Calculated properties

P segregant at the N-terminated Mo(110)/TiN(111) coincidence interface, one solute atom per 0.98 nm², matched at 14:13 surface cells, rotated by 0.8°, TiN strained by 0.2% and -2.7%; GGA-PBEsol (remark: the same calculation in r2SCAN missed its lab check; an idealized interface, with no sites tried inside the TiN; the fracture surfaces are metastable); Rice-Wang change in the work of separation per solute atom (negative if embrittling) (solute on the TiN fracture surface) -2.16 eV
monoclinic ZrO2, zirconium self-interstitial (Zr_{i}), charge +2, atom: Zr with 7 O at 2.06 to 2.28 Å, 4.3 Å from the defect; PBEsol ΔSCF on r²SCAN geometries (remark: such values missed their lab check, which had only other elements; less sure, as charge may have moved towards the hole); core-level Zr 3d binding-energy shift (relative to the perfect crystal) 0.18 eV
a-SiCN:H with 39 at.% H (modeled as Si36N22C28H54), reaction Si-C + HCl → Si-Cl + H-C of one molecule with one Si-C bond, at one 1.85 Å bond picked as typical, with the attacked Si bonded to 1 H, 1 N and 2 C, and the leaving C to 1 H and 3 Si at angles of 106°, 110° and 116° to the bond, in the product; r²SCAN+rVV10 (remark: the glass is a bond-switching model); Bader charge of the attacked Si 2.79 e; Bader charge of the leaving C -1.36 e; Bader charge of the molecule's Cl -0.77 e; Bader charge of the transferred H -0.09 e
(2×1)-reconstructed Ge(100) surface with each dimer capped by one OH and one H and all OH on the same side of the row, band of the bend of OH bonded to Ge (3 modes per cell) at the reacting site before the step O-H* + Hf(NEtMe)4 → O-Hf(NEtMe)3* + HNEtMe, 1.3 nm² cell; GGA-PBEsol; harmonic wavenumber (intensity-weighted mean) 911 cm-1
Σ3 (441)/(225) asymmetric tilt boundary about [1-10] in CsCl-type RhAl; PBEsol + Landauer transport (remark: the same calculation in r2SCAN missed its lab check on pure metals' clean boundaries); specific resistance 3.81 fΩ m²; mean electron reflection probability (incident from the (441) grain) 61.7 %; mean electron reflection probability (incident from the (225) grain) 63.0 %; Landauer conductance per area 0.1638 ×10¹⁵ S/m²
single copper atom on the (110) face of palladium; transition-state theory on RPBE with PBEsol's prefactor (remark: the same calculation in r2SCAN+rVV10 missed its lab check on barriers; the slab's magnetism may be an artefact); rate per path of hopping in the second easiest direction (25 °C) 3.8e-06 s⁻¹; rate per path of hopping in the second easiest direction (100 °C) 0.016 s⁻¹; rate per path of hopping in the second easiest direction (250 °C) 210 s⁻¹; rate per path of hopping in the second easiest direction (400 °C) 39000 s⁻¹
Al(CH3)2Cl/Mo(321) adsorption system; detailed balance with unit sticking on optB88-vdW//rev-vdW-DF2 (remark: the same calculation in rev-vdW-DF2 missed its lab check on binding energies; some starts fell apart, so it may be short-lived); log10 of the desorption rate constant in s⁻¹ (200 °C) -9.1; log10 of the desorption rate constant in s⁻¹ (300 °C) -4.2; log10 of the desorption rate constant in s⁻¹ (400 °C) -0.9
the sublimation Mo2(O2CCF3)4(s) → Mo2(O2CCF3)4(g), molecular crystal, space group P-1, 1 formula unit per primitive cell; rev-vdW-DF2 (remark: this method missed its lab check on differences between like compounds); change in zero-point energy on sublimation -3.0 kJ/mol
AlN(10-10), with one OH on each top Al and one H on each top N, after replacing 6.5 OH per nm² by F, 0.93 nm² cell; r²SCAN+rVV10 (remark: the starting surface has a lower form); mean Bader charge before the modification (surface Al bonded to 1 F of the added atoms) 2.52 e; mean Bader charge after the modification (surface Al bonded to 1 F of the added atoms) 2.53 e; mean length of the intact back bonds to N before the modification (surface Al bonded to 1 F of the added atoms) 1.893 Å; mean length of the intact back bonds to N after the modification (surface Al bonded to 1 F of the added atoms) 1.889 Å
Si2N2O (Cmc21), Cu on Si's site, charge 0, spin 3/2, about C1 symmetry, nucleus: N with 2 Si at 1.68 to 1.69 Å and 1 Cu at 1.87 Å, 1.87 Å from the atom with the most spin; HSE06 hybrid DFT; principal ¹⁴N hyperfine value (smallest in size) 2.83 MHz; principal ¹⁴N hyperfine value (middle in size) 3.57 MHz; principal ¹⁴N hyperfine value (largest in size) 16.6 MHz; core-polarization part of the isotropic ¹⁴N hyperfine coupling -4.57 MHz
gas-phase dissociative electron attachment e⁻ + BMe(OtBu) → B(OtBu) + CH3⁻; ωB97M-V//ωB97X-D3(BJ) (remark: not checked against measurements); thermochemical threshold energy at 0 K 2.17 eV
gas-phase reaction MoH2Cp2 + Si(OH)(OSiH3)3 → MoHCp2(OH) + SiH(OSiH3)3, second reactant: a molecular model of a lone silanol; surface modeled: silica; ωB97X-D3(BJ); reaction entropy at 298 K and 1 bar -17.3 J/(mol K); zero-point contribution to the reaction enthalpy 3.3 kJ/mol